Co-Ag compound CoAg in R-3m, rhombohedral | GGA-PBEsol | density of states within about 0.2 eV of the Fermi level 1.113 states/eV per atom | mean Fermi velocity 3.230 10⁵ m/s | spin polarisation near the Fermi level -74.24 % | largest spin moment on one atom 1.747 μB
tetragonal lanthanum dicarbide, (100)-oriented surface, 3.9 Å film | GGA-PBEsol | mean distance to the nearest neighbour 1.726 Å | distance between the film's outermost nuclei 2.017 Å | shortest distance between two atoms 1.300 Å
TiN (titanium nitride), Nb substituting for Ti, 3.7% Nb | GGA-PBEsol | density of states within about 0.4 eV of the Fermi level 0.401 states/eV per atom
MnPtSb in F-43m, (110) surface, 11.0 Å film | r²SCAN | net magnetic moment 1.40 μB per atom
CoRhAl2 in P4/mmm, (110) surface, 10.4 Å film | optB88-vdW | theoretical band gap 0.00 eV
rutile-type vanadium(II) fluoride, (001)-oriented surface, 4.9 Å film | GGA-PBE | work function 2.81 eV
hexagonal graphite (carbon), neutral vacancy (site 1 of 2), 48-atom cell | rVV10 (remark: doubtful) | net spin moment of the cell 0.468 μB | largest spin moment on one atom 0.060 μB
hafnium tin selenide (HfSnSe4) in P2/m, monoclinic | SevenNet-l3i5 (machine-learned potential) (remark: doubtful: it includes the strain energy of another functional's geometry) | formation energy -0.82 eV per atom
manganese iron silicide (MnFe2Si) in Fm-3m, cubic, (110)-oriented surface, 5.8 Å film | DFT-LDA | work function 5.13 eV
TiTaCN in R3m, rhombohedral | GGA-PBEsol | density of states within about 0.4 eV of the Fermi level 0.325 states/eV per atom
four-layer hexagonal barium ruthenate, Sb substituting for Ru, 1 in 8 | GGA-PBEsol | density of states within about 0.4 eV of the Fermi level 0.541 states/eV per atom
Al3PAsSb in Cm, monoclinic, (010)-oriented surface, 4.1 Å film | DFT-LDA | ionization potential 5.74 eV
Co-Pt-Cu compound Co3Pt2Cu3 in P-4m2, tetragonal, Ag substituting for Pt (next to 8 Co and 4 Cu), 25% Ag | GGA-PBE | density of states within about 0.4 eV of the Fermi level 0.987 states/eV per atom | spin polarisation near the Fermi level -65.30 % | net spin moment of the cell 11.31 μB | largest spin moment on one atom 1.732 μB
SnGeS3Se in C2/m, monoclinic, As substituting for S (next to 1 Ge and 2 Sn), 1 in 12 | r²SCAN | lattice constant a 12.60 Å | lattice constant b 7.063 Å | lattice constant c 7.498 Å | mean distance from the doped site to its 3 nearest neighbours 2.631 Å | change in volume per atom 1.082 %
Ni2AuBi in Fm-3m, (110) surface, 6.7 Å film | GGA-PBEsol | mean distance to the nearest neighbour 2.629 Å | distance between the film's outermost nuclei 4.875 Å | shortest distance between two atoms 2.571 Å
MgMnMo2N4 in P-3m1, (11-20) surface, 4.3 Å film | GGA-PBEsol | density of states within about 0.2 eV of the Fermi level 0.566 states/eV per atom | spin polarisation near the Fermi level -41.33 % | largest spin moment on one atom 2.116 μB
calcium carbide-II in C2/c, monoclinic, (010)-oriented surface, 6.1 Å film | PET-OMat-S (machine-learned potential) | surface energy 0.89 J/m²
InSbSTe2 in R3m, sheet, 2 layers | r²SCAN+rVV10 (remark: doubtful) | work function 5.74 eV
Te5Se in P2, monoclinic, (100)-oriented surface, 11.6 Å film | GGA-PBE | ionization potential 5.01 eV
SrSi (strontium monosilicide) in Cmcm, orthorhombic, (100)-oriented surface, 9.4 Å film | DFT-LDA | surface energy 1.05 J/m²
Mn-Ga-Al-Sn compound Mn2GaAlSn2 in P4mm, tetragonal, neutral vacant Sn site (next to 4 Al, 1 Ga and 4 Mn), 24-atom cell | WC | density of states within about 0.4 eV of the Fermi level 0.660 states/eV per atom | spin polarisation near the Fermi level -23.87 % | net spin moment of the cell 23.04 μB | largest spin moment on one atom 2.989 μB
Hf3ZnN in Cmcm, neutral Zn interstitial, 30-atom cell | DFT-LDA | density of states within about 0.4 eV of the Fermi level 0.575 states/eV per atom
rubidium bismuth aluminum oxide (Rb2Bi2Al2O7) in P-3m1, trigonal | DFT-LDA (remark: doubtful) | hole mass (harmonic mean over directions) 1.892 m_e
Ge3Si2C in P3m1, trigonal, neutral Si on the C site, 24-atom cell, from the pure elements | MACE-MPA-0 (machine-learned potential) | formation energy -1.55 eV
GaN (gallium nitride), (10-10)-oriented surface, 8.4 Å film | GGA-PBE | ionization potential 5.66 eV [observed: GaN (P63mc): ionisation energy = 7.5 eV (p-type; sum of electron affinity and band gap)]
Ag-Cu-Sn compound AgCu2Sn in Pmm2, orthorhombic, Zn substituting for Sn (site 2 of 2), 25% Zn | GGA-PBE | density of states within about 0.4 eV of the Fermi level 0.283 states/eV per atom
InGaZnO4 (IGZO) in R3m, rhombohedral, (11-20)-oriented surface, 8.3 Å film | PBE+D3(BJ) | electron affinity 4.61 eV
ZrTiSi2O8 in P3 | HSE | theoretical band gap 5.95 eV
tin germanide (SnGe3) in Pmn21, orthorhombic, B substituting for Ge (next to 4 Ge), 4.17% B | DFT-LDA | density of states within about 0.4 eV of the Fermi level 0.104 states/eV per atom
zirconium copper silicide (Zr3Cu4Si2) in P31m, trigonal | GGA-PBE | density of states within about 0.4 eV of the Fermi level 0.413 states/eV per atom
NaLiCdSiO4 in Pmm2, orthorhombic | SCAN (remark: doubtful: it includes the strain energy of another functional's geometry) | energy of mixing from Li2CdSiO4 and Na2CdSiO4 in the Pmm2 structure 15.40 meV/atom
MoSSe in P-6m2, hexagonal, P substituting for Se, under +2% of biaxial strain in the (0001) plane, 1 in 8 | rev-vdW-DF2 | lattice constant a 3.275 Å | lattice constant c 12.41 Å | mean distance from the doped site to its 3 nearest neighbours 2.401 Å | change in volume per atom -1.522 %